Calculated properties

Ru3ZrSi2 (P6/mmm) | HISS | volume 15 Å³ per atom